DFT results

amorphous SiO2 with 4.1 F per nm², N atom (in C8H24MoN4; bonded to 2 C and Mo; one of 3 alike) of reacted Mo(NMe2)4 (inserted into a surface Si-O bond), coverage 0.69 per nm² by r2SCAN+rVV10 (remark: one small patch, and a learned potential made the glass; the surface is metastable, as it has a lower form; other products may be lower) → shortest N–C bond length 1.45 angstrom, distance from N to its farthest bonded C neighbor 1.46 angstrom, interatomic distance between bonded N and Mo atoms 1.95 angstrom, height z (z = 0 at the top heavy atom of the adsorbate-free surface) 0.7 angstrom
clean AlN(10-10) surface, N atom (in C2H6N; bonded to 2 C, and to Al of the surface) of reacted HfCp(NMe2)3 (split into C9H17HfN2 (on Al and N) and C2H6N (on Al)), at a coverage of 0.59/nm² by r2SCAN+rVV10 (remark: other products may be lower) → shortest N–C bond length 1.42 angstrom, distance from N to its farthest bonded C neighbor 1.45 angstrom, bond length between adsorbate N and surface Al 1.88 angstrom, height z (z = 0 at the top heavy atom of the adsorbate-free surface) 1.9 angstrom